Simulation summary

formula & symmetry & functional & density [g/cm³] & energy above competing phases [meV/atom] & cohesive energy [eV/atom] \\
\hline
tetragonal MgCd2ZnS4 & I-4 & r²SCAN+rVV10 & 4.03 & 21 & 3.35 \\